compound & symmetry & theory & remark & formation energy referenced to the Fm-3m phases of HfN and InN [meV/atom] \\
\hline
cubic Hf₃InN₄ & #221 & BLYP & doubtful: it includes the strain energy of another functional's geometry & 116.2 \\